Simulation summary

formula, method, remark, forward activation barrier from the adsorbed reactant [eV]
C–N bond scission of adsorbed CN to C* and N* on Ru(0001), RPBE//rev-vdW-DF2, "the barrier may be too low, as DFT didn't follow the whole path", 1.45
bond scission of adsorbed HCO that gives CH* and O* on cobalt (0001), rev-vdW-DF2, this method missed its lab check, 0.65
surface reaction CHC* → C2* + H* on the Si-terminated MnP-type RhSi(011) surface (axes b < a < c), r2SCAN+rVV10//rev-vdW-DF2, the same calculation in rev-vdW-DF2 missed its lab check, 1.90
the reaction CHCC* → CCC* + H* on Al-terminated θ-CuAl2(001), RPBE//rev-vdW-DF2, the surface itself rearranges, 2.07